[HSE06@PBE] ordered Si₀.₅Ge₀.₅ in C2/c, (001) face, H-capped slab of thickness 11.1 Å: E_vac − E_CBM = 3.41 eV
[DFT-PBE] NbWMo in Fmm2, (010) surface, 9.1 Å film: avg. NN distance rNN = 2.724 Å, film thickness measured between the outermost atomic centers = 6.868 Å, shortest nearest-neighbor distance = 2.692 Å